Computed values

Si0.5Ge0.5(100)-(2×1) with one Cl per dimer atom, etch step Cl2(g) → 2 Cl (together on the site's own Si), with the surface's Ge-Si (the named bond) and Si-Cl parted, and Ge-Cl formed (the first reaction of Cl2 near the Si-Ge back bond of (*Ge)(*Si)SiCl2; once the site has reacted with 1 Cl2), surface unit cell of 1.22 nm² | r2SCAN+rVV10 (remark: includes the strain of a crowded layer; one random arrangement of the alloy) | Cl-Cl interatomic distance at the saddle point, a bond the reaction breaks 2.11 Å | lower bound on the magnitude of the transition-state imaginary frequency 86 cm-1